Simulation summary

We ran PBE+D3(BJ) on trigonal Zn2NCl (space group P3m1, trigonal) (+2% biaxial strain in the (0001) plane) and found that its volume is 17.1 Å³/atom. We ran GGA-PBEsol on orthorhombic Al8MoTi3 (space group Imm2, orthorhombic) (+3% biaxial strain in the (001) plane) and found that its lattice constant a is 4.018 Å, its lattice constant b is 4.041 Å, its lattice constant c is 23.49 Å, its density is 3.965 g/cm³, its mean distance to the nearest neighbour is 2.707 Å and its shortest distance from Ti to its first shell of neighbours is 2.733 Å. We ran WC on tetragonal ordered CdTe0.5S0.5 (space group P4/mmm, tetragonal) and found that its density of states within about 0.2 eV of the Fermi level is 0.252 states/eV per atom and its mean Fermi velocity is 5.108 10⁵ m/s. We ran PET-OMat-S (machine-learned potential) on monoclinic PdPt3GeSi3 (space group Pm, monoclinic) (+1.5% biaxial strain in the (100) plane) and found that its energy relative to the unstrained cell is 3.482 meV/atom and its mean in-plane stress, positive in tension is 2.368 GPa. When rhombohedral Ga3In2NAs4 (space group R3m, rhombohedral) is calculated with PET-OMAD-S (machine-learned potential), the formation energy is -0.06 eV/atom. When an isolated sheet of Hf3S4Se2 (+0.75% biaxial strain in its plane) is calculated with WC, the hole mass (harmonic mean over directions) is 0.213 m_e. We ran GGA-PBE on rhombohedral FeDyBa3S6 (space group R-3c, rhombohedral) and found that its formation energy is -1.97 eV/atom. When trigonal Ni2PtPdCo2 (space group P3m1, trigonal) is calculated with r2SCAN+rVV10, the net magnetic moment is 0.99 μB/atom.